DD-PBE0 on HSE06 geometries run on HfO₂ [Pca2₁], Sr_Hf–Sr_Hf pair, charge 0, spin 1, about C1 symmetry (remark: the electron may be partly the host's own) finished: total net spin on hafnium atoms = -0.05 electrons, total net spin on oxygen atoms = 2.02 electrons, total net spin on strontium atoms = 0.03 electrons